Computed values

Formula, Symmetry, Functional, Result
Ag6TeO6, R-3, DFT (r2SCAN), mean onsite force constant of the silver atoms 97 N/m; mean onsite force constant of the tellurium atoms 588 N/m; mean onsite force constant of the oxygen atoms 177 N/m
Mo₃S₄, "P-1, triclinic", DFT (r2SCAN), mean onsite force constant of the molybdenum atoms 268 N/m; mean onsite force constant of the sulfur atoms 195 N/m
C₄H₅LiO₆ (lithium hydrogen tartrate), "P2₁, monoclinic", r²SCAN+rVV10, mean onsite force constant of the lithium atoms 76 N/m; mean onsite force constant of the hydrogen atoms 237 N/m; mean onsite force constant of the carbon atoms 843 N/m; mean onsite force constant of the oxygen atoms 483 N/m
GdBi₂AuO₆, "P2/m, monoclinic", DFT (r2SCAN), mean onsite force constant of the gadolinium atoms 160 N/m; mean onsite force constant of the bismuth atoms 198 N/m; mean onsite force constant of the gold atoms 452 N/m; mean onsite force constant of the oxygen atoms 159 N/m
SrVO₃Cl, "Pnma, orthorhombic", DFT (r2SCAN), mean onsite force constant of the strontium atoms 72 N/m; mean onsite force constant of the vanadium atoms 639 N/m; mean onsite force constant of the oxygen atoms 247 N/m; mean onsite force constant of the chlorine atoms 63 N/m
monoclinic calcium gallate, -, DFT (r2SCAN), mean onsite force constant of the calcium atoms 117 N/m; mean onsite force constant of the gallium atoms 385 N/m; mean onsite force constant of the oxygen atoms 237 N/m
tetragonal perovskite TiSnO₃, "P4mm, tetragonal", DFT (r2SCAN), mean onsite force constant of the titanium atoms 419 N/m; mean onsite force constant of the tin atoms 109 N/m; mean onsite force constant of the oxygen atoms 178 N/m
HfGe₂O₆, "C2/c, monoclinic", DFT (r2SCAN), mean onsite force constant of the hafnium atoms 423 N/m; mean onsite force constant of the germanium atoms 598 N/m; mean onsite force constant of the oxygen atoms 289 N/m
BeTe, R-3m, r²SCAN+rVV10, mean onsite force constant of the beryllium atoms 90 N/m; mean onsite force constant of the tellurium atoms 126 N/m
ZnSb2O6, P42/mnm, DFT (r2SCAN), mean onsite force constant of the zinc atoms 150 N/m; mean onsite force constant of the antimony atoms 561 N/m; mean onsite force constant of the oxygen atoms 246 N/m
HfZrO4, I41md, DFT (r2SCAN), mean onsite force constant of the hafnium atoms 340 N/m; mean onsite force constant of the zirconium atoms 323 N/m; mean onsite force constant of the oxygen atoms 204 N/m
ThCr2Si2-type YIr₂Si₂, -, DFT (r2SCAN), mean onsite force constant of the yttrium atoms 104 N/m; mean onsite force constant of the iridium atoms 278 N/m; mean onsite force constant of the silicon atoms 220 N/m
YScOSe₂, "P4/nmm, tetragonal", DFT (r2SCAN), mean onsite force constant of the yttrium atoms 199 N/m; mean onsite force constant of the scandium atoms 114 N/m; mean onsite force constant of the oxygen atoms 191 N/m; mean onsite force constant of the selenium atoms 92 N/m
NaPO3NH3, P63, DFT (r2SCAN), mean onsite force constant of the sodium atoms 53 N/m; mean onsite force constant of the phosphorus atoms 1032 N/m; mean onsite force constant of the oxygen atoms 343 N/m; mean onsite force constant of the nitrogen atoms 852 N/m; mean onsite force constant of the hydrogen atoms 237 N/m
MnO₂ (manganese dioxide), "P4₂/m, tetragonal", r²SCAN+U, mean onsite force constant of the manganese atoms 461 N/m; mean onsite force constant of the oxygen atoms 258 N/m
GeSiTe₃, "P-31m, trigonal", r²SCAN+rVV10, mean onsite force constant of the germanium atoms 58 N/m; mean onsite force constant of the silicon atoms 195 N/m; mean onsite force constant of the tellurium atoms 90 N/m